First-principles data

With LDA (VWN), we obtain for TlOI (Pmmn) a density of states within about 0.2 eV of the Fermi energy of 0.155 states/eV per atom.
Calculations on Hg3Cu7 (C2/m) with vdW-DF3-opt2 yield a density of states within about 0.2 eV of the Fermi energy of 0.278 states/eV per atom.
With DFT (LDA), we obtain for tetragonal Ta4RhIn (I422, No. 97) a density of states within about 0.2 eV of the Fermi energy of 0.940 states/eV per atom.
Calculations on hexagonal HfPd2Al (P63/mmc, No. 194) with WC+SOC yield a density of states within about 0.2 eV of the Fermi energy of 0.561 states/eV per atom.
Calculations on B2 VRu (Pm-3m, No. 221) (initial space group P4/mmm) with DFT-r2SCAN yield a density of states within about 0.2 eV of the Fermi energy of 1.568 states/eV per atom, an average Fermi velocity of 3.179 10⁵ m/s, a VRH shear modulus G of 86.80 GPa, an aggregate Young's modulus Y (VRH) of 235.4 GPa, an elastic stiffness coefficient c11 of 361.9 GPa and an elastic stiffness coefficient c12 of 228.3 GPa.
Calculations on tetragonal CaCoAs2 (P4/nmm, No. 129) (at 6 GPa) with DFT (LDA) yield a density of states within about 0.2 eV of the Fermi energy of 0.697 states/eV per atom.
With DFT-r2SCAN, we obtain for Fe2CoGe (F-43m) (+2% biaxial strain in the (110) plane) a density of states within about 0.2 eV of the Fermi energy of 0.730 states/eV per atom, an average Fermi velocity of 3.497 10⁵ m/s, a spin polarization P close to the Fermi level of -45.50 %, a maximum spin magnetic moment on a single atom of 2.841 μB, an E(ε) − E(0) of 10.32 meV per atom and an average in-plane stress (σ_xx + σ_yy)/2 (tensile > 0) of 6.503 GPa.
With MVS, we obtain for cubic Rh2VAl (Fm-3m, No. 225) a density of states within about 0.2 eV of the Fermi energy of 1.203 states/eV per atom, an average Fermi velocity of 1.810 10⁵ m/s, a spin polarization P close to the Fermi level of 82.04 % and a maximum spin magnetic moment on a single atom of 1.397 μB.
With vdW-DF, we obtain for trigonal NiGeS3 (P-31m, No. 162) (in the SnGeS3 lattice) (remark: doubtful) a density of states within about 0.2 eV of the Fermi energy of 0.828 states/eV per atom.
With DFT-r2SCAN, we obtain for monoclinic Pd3Cu7 (C2/m, No. 12) (+2.4% [001] uniaxial strain, lateral dimensions fixed) a density of states within about 0.2 eV of the Fermi energy of 0.304 states/eV per atom, an E(ε) − E(0) of 5.762 meV per atom and a uniaxial stress (tension positive) of 5.799 GPa.
Calculations on cubic CrFe3Te4 (P-43m, No. 215) with DFT (LDA) yield a density of states within about 0.2 eV of the Fermi energy of 1.506 states/eV per atom, a spin polarization P close to the Fermi level of -42.43 % and a maximum spin magnetic moment on a single atom of 2.446 μB.
Calculations on tetragonal CeAsSb (P4/nmm, No. 129) with DFT-HSE06 (remark: doubtful) yield a density of states within about 0.2 eV of the Fermi energy of 0.270 states/eV per atom.
With DFT-PBEsol, we obtain for tetragonal TiNbWRu3 (P4mm, No. 99) a density of states within about 0.2 eV of the Fermi energy of 0.894 states/eV per atom.
Calculations on monoclinic HgSnAs (C2, No. 5) with DFT-PBEsol yield a density of states within about 0.2 eV of the Fermi energy of 0.393 states/eV per atom.
With DFT-PBEsol, we obtain for RhCoNi2Cu2 (Cm) a density of states within about 0.2 eV of the Fermi energy of 1.096 states/eV per atom, a spin polarization P close to the Fermi level of -47.02 % and a maximum spin magnetic moment on a single atom of 1.697 μB.
Calculations on tetragonal Nb2MnFeIr2Al2 (P-4m2, No. 115) (+1.5% biaxial strain in (001), no Poisson relaxation) with DFT-r2SCAN yield a density of states within about 0.2 eV of the Fermi energy of 0.742 states/eV per atom, a spin polarization P close to the Fermi level of 13.52 %, a maximum spin magnetic moment on a single atom of 3.531 μB, an E(ε) − E(0) of 1.807 meV per atom and an average in-plane stress (σ_xx + σ_yy)/2 (tensile > 0) of -1.654 GPa.